First-principles data

r²SCAN+rVV10 gives Hf2 S3 Se3 V1 (P3m1, trigonal) (on the lattice of Hf2SnS3Se3) (remark: without LO-TO splitting) a top optical phonon of 308 cm⁻¹. GGA-PBEsol gives Hf1 Ir2 Si2 (I4/mmm, tetragonal) (on the lattice of HfNi2Si2) (remark: without LO-TO splitting) a top optical phonon of 721 cm⁻¹. HSE gives Ba3 Be1 N2 Se1 (P4/mmm, tetragonal) (remark: without LO-TO splitting) a top optical phonon of 1145 cm⁻¹. CHGNet 0.3.0 (machine-learned potential) gives Pt2 Te1 (P6_3/mmc, hexagonal) (remark: without LO-TO splitting) a top optical phonon of 163 cm⁻¹. GGA-PBEsol gives ordered CdSn0.5Si0.5As2 (I-4, tetragonal) (remark: without LO-TO splitting) a top optical phonon of 367 cm⁻¹. SevenNet-l3i5 (machine-learned potential) gives PdTe2 (P-3m1) (+2% uniaxial strain along [11-20]) (remark: without LO-TO splitting) a top optical phonon of 158 cm⁻¹. r²SCAN predicts that ordered In0.6Al0.4P0.4Sb0.6 (R3m, rhombohedral) (remark: without LO-TO splitting) has a top optical phonon of 416 cm⁻¹. r²SCAN predicts that ordered Cd0.25Zn0.75WO4 (P2, monoclinic) (+2% biaxial strain in the (100) plane) (remark: without LO-TO splitting) has a top optical phonon of 898 cm⁻¹. r²SCAN predicts that ordered Hg0.75Zn0.25Te (Amm2, orthorhombic) (at 2 GPa) (remark: without LO-TO splitting) has a top optical phonon of 173 cm⁻¹. GGA-PBEsol predicts that SnSi3O8 (Pmmm) (remark: without LO-TO splitting) has a top optical phonon of 938 cm⁻¹. PET-MAD-S 1.6 (machine-learned potential) predicts that Ca1 Cd1 K2 Sb2 (P-4m2, tetragonal) (remark: without LO-TO splitting) has a top optical phonon of 206 cm⁻¹. PET-MAD-S 1.6 (machine-learned potential) predicts that Au1 Li1 Pt1 Ti1 (I-4m2, tetragonal) (on the lattice of TiPtAuCu) (remark: without LO-TO splitting) has a top optical phonon of 429 cm⁻¹.